compound; symmetry; system; functional; remark; result; measured
Sc3PS2; Immm; -; PBEsol; -; bulk modulus 106 GPa; -
MgBi4O8; P-1; -; PET-OMAD-S+D3(BJ) (machine-learned potential); -; volume 14.7 Å³ per atom; -
orthorhombic KCN; Pmmn; -; LDA; -; static dielectric constant 4.3; KCN (Fm-3m): static permittivity = 6.15 (298 K, at 2 MHz)
La2ZnGa3Al4; P-4m2; -; PBEsol; -; bulk modulus 78 GPa; -
Y6Sb3AsSe2; C2; -; PBEsol; -; bulk modulus 73 GPa; -
AuBiS2; R-3m; -; PET-OMAD-S (machine-learned potential); without LO-TO splitting; highest zone-center phonon frequency 394 cm⁻¹; -
La2AsO2; I4/mmm; same cell size and shape as Y2AsO2; WC; -; density of states within about 0.2 eV of the Fermi level 0.283 states/eV per atom; -
D019 MoIr3; -; +1.2% equibiaxial strain in (11-20); PET-MAD-S 1.6 (machine-learned potential); -; "energy relative to the unstrained cell 7.854 meV/atom; mean in-plane stress, positive in tension 6.951 GPa"; -
RhSn2; I4/mcm; +1% equibiaxial strain in (001); MACE-MPA-0 (machine-learned potential); -; "energy relative to the unstrained cell 2.892 meV/atom; mean in-plane stress, positive in tension 2.262 GPa"; -
VRh2Ga; Fm-3m; -; PET-OMat-S (machine-learned potential); doubtful: the cell is unstable against strain in DFT; "elastic constant C11 141.7 GPa; elastic constant C12 234.5 GPa; elastic constant C44 87.79 GPa"; -
CrIr2Zn; Cmmm; -; HSE06; -; volume 13.2 Å³ per atom; -
Ta5Cr; P-3m1; -; MS-PBEl; -; computed band gap 0.00 eV; -